Simulation summary

When glassy germanium niobium titanium tellurium oxide (Ge0.33Nb0.26Ti0.22Te0.19O2.13) is calculated with r2SCAN (remark: a learned potential made the glass), the static dielectric constant ε0 is 18.3. When amorphous Hf51Sr34La15 oxide is calculated with r²SCAN+rVV10 (remark: a learned potential made the glass), the volumetric mass density is 7.017 g/cc, the Young's modulus (Y) is 88.0 GPa, the average cation coordination is 6.20, the average bond length is 2.317 Å and the energy of formation from the elements is -3.60 eV atom⁻¹. We ran r2SCAN on glassy Si-Al-O (cation ratio Si:Al = 92:8) (remark: a learned potential made the glass) and found that its static dielectric constant ε0 is 3.91. We ran r2SCAN on glassy HZO (Zr:Hf = 90:10) (remark: a learned potential made the glass) and found that its static dielectric constant ε0 is 25.3. We ran r2SCAN on glassy aluminum barium oxide (Al0.7Ba0.3O1.35) (remark: a learned potential made the glass) and found that its static dielectric constant ε0 is 10.5. We ran r²SCAN with HSE06's shift on amorphous Si92Al8 oxynitride with 45% N (remark: a learned potential made the glass) and found that its computed E_Tauc is 5.07 eV and its n at 633 nm is 1.745. We ran r2SCAN on glassy zinc zirconium tin oxide (Zn0.64Zr0.2Sn0.16O1.36) (remark: a learned potential made the glass) and found that its static dielectric constant ε0 is 15.9. When glassy AlYSiON (26.8 at.% Al, 11.9 at.% Y, 3.8 at.% Si, 40.8 at.% O and 16.7 at.% N) is calculated with r²SCAN+rVV10 (remark: a learned potential made the glass), the volumetric mass density is 3.753 g/cc, the Young's modulus (Y) is 145 GPa, the average cation coordination is 4.73, the average bond length is 2.002 Å and the energy of formation from the elements is -2.79 eV atom⁻¹. When glassy ITZO (In:Sn:Zn = 37:34:29) is calculated with r²SCAN+rVV10 (remark: a learned potential made the glass), the volumetric mass density is 6.510 g/cc, the Young's modulus (Y) is 114 GPa, the average cation coordination is 5.36, the average bond length is 2.088 Å and the energy of formation from the elements is -1.72 eV atom⁻¹. When glassy ITO (In:Sn = 77:23) is calculated with r2SCAN (remark: a learned potential made the glass), the static dielectric constant ε0 is 15.4. When glassy Al-Hf-O (cation ratio Al:Hf = 95:5) is calculated with r2SCAN (remark: a learned potential made the glass), the static dielectric constant ε0 is 8.56. We ran r²SCAN+rVV10 on amorphous In66Sn20Ga14 oxide (remark: a learned potential made the glass) and found that its volumetric mass density is 6.692 g/cc, its Young's modulus (Y) is 113 GPa, its average cation coordination is 5.62, its average bond length is 2.114 Å and its energy of formation from the elements is -1.81 eV atom⁻¹. When glassy tantalum strontium hafnium oxide (Ta0.36Sr0.35Hf0.29O1.83) is calculated with r2SCAN (remark: a learned potential made the glass), the static dielectric constant ε0 is 14.4. We ran r²SCAN+rVV10 on glassy lanthanum aluminum zirconium hafnium oxide (La0.44Al0.33Zr0.16Hf0.07O1.615) (remark: a learned potential made the glass) and found that its volumetric mass density is 5.574 g/cc, its Young's modulus (Y) is 100 GPa, its average cation coordination is 5.97, its average bond length is 2.250 Å and its energy of formation from the elements is -3.59 eV atom⁻¹. We ran r2SCAN on glassy IGZO (Zn:In:Ga = 55:24:21) (remark: a learned potential made the glass) and found that its static dielectric constant ε0 is 12.6. When glassy HfMgON (31.5 at.% Hf, 6 at.% Mg, 49.4 at.% O and 13.1 at.% N) is calculated with r²SCAN+rVV10 (remark: a learned potential made the glass), the volumetric mass density is 8.946 g/cc, the Young's modulus (Y) is 149 GPa, the average cation coordination is 5.87, the average bond length is 2.105 Å and the energy of formation from the elements is -3.18 eV atom⁻¹. We ran r2SCAN on a-Co-Ta-W (17 at.% Ta and 6 at.% W, balance Co) (remark: a learned potential made the glass) and found that its volumetric mass density is 11.76 g/cc, its average atomic coordination is 12.6, its average bond length is 2.597 Å and its energy of formation from the elements is 0.0987 eV atom⁻¹. When glassy silicon aluminum boron phosphorus oxide (Si0.62Al0.2B0.12P0.06O1.87) is calculated with r²SCAN+rVV10 (remark: a learned potential made the glass), the volumetric mass density is 2.295 g/cc, the Young's modulus (Y) is 69.0 GPa, the average cation coordination is 3.90, the average bond length is 1.618 Å and the energy of formation from the elements is -2.90 eV atom⁻¹. When glassy zirconium titanium aluminum oxide (Zr0.42Ti0.38Al0.2O1.9) is calculated with r²SCAN with HSE06's shift (remark: a learned potential made the glass), the computed E_Tauc is 4.40 eV and the n at 633 nm is 2.188. When glassy HZO (Zr:Hf = 65:35) is calculated with r²SCAN+rVV10 (remark: a learned potential made the glass), the volumetric mass density is 6.902 g/cc, the Young's modulus (Y) is 140 GPa, the average cation coordination is 6.51, the average bond length is 2.121 Å and the energy of formation from the elements is -3.68 eV atom⁻¹. We ran r2SCAN on glassy indium tin gallium silicon oxide (In0.44Sn0.27Ga0.23Si0.06O1.665) (remark: a learned potential made the glass) and found that its static dielectric constant ε0 is 14.4. When amorphous Ta84Zr16 oxide is calculated with r²SCAN+rVV10 (remark: a learned potential made the glass), the volumetric mass density is 7.304 g/cc, the Young's modulus (Y) is 95.2 GPa, the average cation coordination is 5.75, the average bond length is 1.985 Å and the energy of formation from the elements is -3.11 eV atom⁻¹. When glassy HfSiON (31.9 at.% Hf, 2.8 at.% Si, 57.5 at.% O and 7.8 at.% N) is calculated with r2SCAN (remark: a learned potential made the glass), the static dielectric constant ε0 is 19.3. When glassy Te-Ge-As (34 at.% Ge and 26 at.% As, balance Te) is calculated with r²SCAN with HSE06's shift (remark: a learned potential made the glass; this method failed a lab check: Tauc gap, between like materials), the computed E_Tauc is 0.502 eV.